HSE06 hybrid DFT predicts that interstitial H near the interface of SiO2 on the polar faces of 4H-SiC (model 3) (5.0 Å into the 4H-SiC from interface 1, the Si face, (0001), of 4H-SiC against SiO2, bonded to 1 C + 1 Si at charge +1, bonded to 4 Si at charge -1) (remark: one site in one model; this method missed its lab check) has an isotropic HFCC (1H) of the atom with the largest spin population, charge state 0 of 1070.3 MHz. r2SCAN+rVV10 gives the reaction GaCH3(g) + H* → GaH(CH3)* (insertion in a surface bond) at a surface Al atom on H-terminated AlN(0001) (3/4 ML H, 1.00 nm² supercell) a ZPE shift of the initial-state adsorption energy (before reaction) of 0.11 eV.